Simulation summary

[HSE06 hybrid DFT] (110) NiPt3Fe2 surface (P4/mmm), 3.8 Å thick film (remark: doubtful: the run may have ended in a false, metastable or unconverged electronic or spin state): net spin moment = 1.50 μB/atom